Simulation summary

ZnWSiN4 (P4122) was studied in DFT (r2SCAN), where its volume per atom equals 10.2 Å^3/atom.
Mn2BeSi3 (P4mm) was studied in DFT (r2SCAN), where its volume per atom equals 10.5 Å^3/atom.
Within DFT (r2SCAN), monoclinic Sc<sub>4</sub>B<sub>3</sub>Bi (Cm) is found to have a volume per atom of 17.1 Å^3/atom.
Within r2SCAN+rVV10, rhombohedral ScInSe<sub>3</sub> (R3m) is found to have a volume per atom of 26.4 Å^3/atom.
Within r2SCAN+U, trigonal SrNiIrO<sub>6</sub> (P312) is found to have a volume per atom of 13.1 Å^3/atom.
Within DFT (r2SCAN), triclinic La<sub>3</sub>GdRuI<sub>5</sub> (P1) is found to have a volume per atom of 38.9 Å^3/atom.
Within DFT (r2SCAN), triclinic InTaO (P1) is found to have a volume per atom of 17.3 Å^3/atom.
monoclinic PtIrBr<sub>7</sub> (P2<sub>1</sub>/c) was studied in r2SCAN+rVV10, where its volume per atom equals 27.0 Å^3/atom.
Cu2PdGeO5 (Pmma) was studied in DFT (r2SCAN), where its volume per atom equals 12.8 Å^3/atom.
BiPtRhIrO6 (P2/m) was studied in DFT (r2SCAN), where its volume per atom equals 12.1 Å^3/atom.
Na3Sr5Nb4V4O24 (P1) was studied in DFT (r2SCAN), where its volume per atom equals 11.9 Å^3/atom.
monoclinic PtAu<sub>2</sub>MoO<sub>6</sub> (C2/c) (no spin) was studied in DFT (r2SCAN), where its volume per atom equals 15.2 Å^3/atom.
Within r2SCAN+U, monoclinic La<sub>2</sub>NiO<sub>5</sub> (P2<sub>1</sub>/m) is found to have a volume per atom of 15.1 Å^3/atom.
orthorhombic TaGe<sub>9</sub> (Cmcm) was studied in DFT (r2SCAN), where its volume per atom equals 21.7 Å^3/atom.
orthorhombic Li<sub>3</sub>Ni<sub>2</sub>N<sub>2</sub> (Pmm2) was studied in DFT (r2SCAN), where its volume per atom equals 12.1 Å^3/atom.
Within r2SCAN+rVV10, triclinic BiGeS<sub>4</sub> (P-1) is found to have a volume per atom of 27.4 Å^3/atom.